DFT results

According to r²SCAN, pyrochlore cadmium pyroantimonate has a net magnetic moment μ of 0.00 Bohr magnetons per atom.